First-principles data

alpha-cristobalite SiO2 (101) surface, single silanol coverage 4.9 /nm², reaction O-SiMe2(NMe2)* + N2O → O-SiMe(NMe2)(OMe)* + N2 (oxidant's insertion; following O-H* + SiMe2(NMe2)2 → O-SiMe2(NMe2)* + HNMe2; the grafted Si is bonded to one O of the surface), lateral cell area of 1.63 nm² by HSE06-D3(BJ)//r2SCAN+rVV10 (remark: not checked against measurements) → ΔE_ads before reaction (negative if bound) -0.28 eV, reaction energy from separated reactants to separated products -3.00 eV, reaction energy ΔE, separated reactants → separated products, at the most favorable site found -3.13 eV, reaction energy from separated reactants to adsorbed products, before desorption -3.17 eV, desorption energy of the gaseous product 0.18 eV
amorphous HfO2 with 6.7 OH per nm², tetrakis(ethylmethylamido)hafnium adsorbed on a full inhibitor layer of acetic acid (bound by AcOH + OH* → C2H3O2* + H2O; 6.7 per nm²), less one molecule per cell,, 1.19 nm² cell by transition-state theory on ωB97M-V//r2SCAN+rVV10 (remark: not checked against measurements; crowded by its periodic images; one patch of a glass that a learned potential made; with estimated vibrations) → log10(k_des/s⁻¹) for molecular desorption at 150 °C 10.9
solid Ca(C14H23)2(thf) (C14H23 has SMILES CC(C)c1cc(C(C)C)c(C(C)C)[cH-]1), molecular crystal, sp. gr. C2/c, Z(primitive) = 2, assumed isotypic with the Sr analogue by rev-vdW-DF2 → ρ_calc 1.108 g cm⁻³, unit-cell length along the unique axis 12.441 angstrom
Ni–Ag pair (neutral atoms, isolated), positive sign corresponds to δ+ on Ag, lowest electronic state obtained by scalar-relativistic r2SCAN → electric dipole moment at an internuclear distance of 0.3 Å 0.73 D, electric dipole moment at an internuclear distance of 0.35 Å 0.27 D, electric dipole moment at an internuclear distance of 0.4 Å 0.79 D, electric dipole moment at an internuclear distance of 0.45 Å 2.27 D, electric dipole moment at an internuclear distance of 0.5 Å 1.89 D, electric dipole moment at an internuclear distance of 0.6 Å 1.61 D
AlH3I adsorbed on Al/Sc-terminated Al3Sc(111) by RPBE//rev-vdW-DF2 (remark: the same calculation in rev-vdW-DF2 missed its lab check; a pose with a barely broken bond is lower; some starts fell apart, so it may be short-lived) → formation energy (reference species: Al(s), HI(g), H2(g)) -1.00 eV
InGaZnO4 quenched into the amorphous state at 270 K ps⁻¹, In atom (bonded to 5 O at 2.04 to 2.26 Å), melt-quench model no. 4, without defects by LAK on r2SCAN geometries (remark: such values missed their lab check, which had only other elements; a learned potential made the glass) → ¹¹⁵In NQCC (C_Q) -198 MHz
CH3F adsorbed on the Al/Ir-terminated IrAl(110) surface by rev-vdW-DF2 (remark: this method missed its lab check on binding energies) → ΔG of adsorption at 200 °C and a pressure of 10 Pa, harmonic adsorbate model 0.76 eV, ΔG of adsorption at 300 °C and a pressure of 10 Pa, harmonic adsorbate model 0.97 eV, ΔG of adsorption at 400 °C and a pressure of 10 Pa, harmonic adsorbate model 1.17 eV
free-standing Hf0.5Zr0.5O2 slab (parent phase: tetragonal P42/nmc, orientation: (110), cation layers: 6), 2 HF adsorbed on each side of the slab per 26 Å² cell, Hf and Zr on alternating planes, indexed to a 3.6 × 3.6 × 5.2 Å bulk cell by PBEsol on r2SCAN+rVV10 geometries (remark: not checked against measurements; it may have no barrier to the lower form; only metastable) → surface energy γ (mean of both faces, relative to the crystal and free HF at 0 K) -0.97 J m⁻², relative energy ΔE taking the bulk m-phase (P21/c) and isolated HF at 0 K as zero -159.4 meV per cation, binding energy per adsorbed HF relative to the pristine film (negative for favorable binding) -2.322 eV
amorphous Si3N4 with 4.3 NH2 and 4.3 NH per 100 Å² of surface, bis(ethylcyclopentadienyl)ruthenium adsorbed on a full inhibitor layer of methanesulfonic acid (bound by MeSO3H + NH2* → CH3SO3* + NH3; 3.4 per nm²), lateral cell area 1.16 nm², under 10 Pa of gas by transition-state theory on optB88-vdW//r2SCAN+rVV10 (remark: not checked against measurements; one patch of a glass that a learned potential made; the slab has a lower form; with estimated vibrations) → log10 of the equilibrium fractional coverage of the molecular (non-dissociated) precursor state at 250 °C, ignoring its reactions -5.7
extra H atom at an interstitial site near the amorphous Al2O3/amorphous InGaZnO4 interface, 1.7 Å deep in the amorphous InGaZnO4 measured from interface #2, number of bonds: 1 to O for charge +1 e, 1 to In for charge -1 e by TASK (remark: one site in one model; one charge is only metastable; the glass itself may hold the carrier; the same calculation in HSE06 missed its lab check) → (+1/-1) charge transition level above the VBM of amorphous InGaZnO4 2.49 eV
the reaction cyclo[CCCH2CH2CCHCH2CH]* + O* → cyclo[CCCH2CHCCHCH2CH]* + OH* on Ir(111) by harmonic transition-state theory on optB88-vdW//rev-vdW-DF2 (remark: the same calculation in rev-vdW-DF2 missed its lab check on barriers; the barrier may be too low, as DFT didn't follow the whole path) → log10 of the forward reaction rate per site in s⁻¹ at unit coverages and 200 °C -1.8, log10 of the forward reaction rate per site in s⁻¹ at unit coverages and 300 °C 0.8, log10 of the forward reaction rate per site in s⁻¹ at unit coverages and 400 °C 2.7, log10 of the reverse reaction rate per site in s⁻¹ at unit coverages and 300 °C 3.8
OH-terminated amorphous Ta2O5 (4.7 OH nm⁻²), methoxo(methyl)bis(methylcyclopentadienyl)hafnium adsorbed, lateral cell area 1.27 nm², under 10 Pa of gas by transition-state theory on r2SCAN+rVV10 (remark: not checked against measurements; one patch of a glass that a learned potential made; the adsorbed molecule has a nearly broken bond; the slab has a lower form) → log10 of the equilibrium fractional coverage of the molecular (non-dissociated) precursor state at 250 °C, ignoring its reactions -0.6